DFT results

## GaAlP2 (R3m), (01-18) surface, ending in GaAlP2 over GaAlP2, from the bulk band edges
hybrid DFT (HSE06) results
electron affinity: 3.68 eV

## MgZn2Te3 (Cc), (010) surface, ending in MgZnTe2 over MgZnTe2, from the bulk band edges
r2SCAN+rVV10 results
electron affinity: 3.41 eV

## (111)-oriented P2S8Zn3 surface (P-4n2, tetragonal), terminated by 4 S over 3 Zn, from the bulk band edges
hybrid DFT (HSE06) results
electron affinity: 3.26 eV

## (110)-oriented AsMnO8Y2 surface (I-4m2, tetragonal), terminated by 2 O over YAs, from the bulk band edges
hybrid DFT (HSE06) results
electron affinity: 5.13 eV